We ran rev-vdW-DF2 on PtS2Se2Sn in P-3m1 and found that its D(E) averaged from about 0.2 eV below to about 0.2 eV above EF is 0.142 states/eV per atom, its Hill-averaged shear modulus GH is 22.80 GPa, its E_Hill is 58.02 GPa, its stiffness matrix element C11 is 133.7 GPa, its stiffness matrix element C12 is 47.15 GPa and its stiffness matrix element C13 is 27.70 GPa.